Q: What does r²SCAN give for a 2D sheet of GaS?
A: The ionisation energy is 6.5 eV.

Task: estimate the PBE result for the (100) surface of t-HfO₂ (5.3 Å thick film).
Answer: ionisation energy 4.8 eV